ScFeSi [I4/mmm, tetragonal] was studied in hybrid DFT (HSE06), where its electronic density of states near the Fermi level (within about 0.2 eV) equals 0.225 states/eV per atom.
Ta2NiGe [P21/m] was studied in DFT (PBEsol), where its electronic density of states near the Fermi level (within about 0.2 eV) equals 0.746 states/eV per atom.